TlCuTcF₆ (No. 149) was studied in r²SCAN, where its magnetisation equals 0.22 T.